Calculated properties

At the DFT-HSE06 level, a substitutional Se impurity at the P site (SeP) (site 2 of 3) in Ga$_{4}$NP$_{3}$ (R3m) (1 of 12 replaced) (remark: doubtful: it includes the strain energy of another functional's geometry) shows an energy of substitution of 0.05 eV.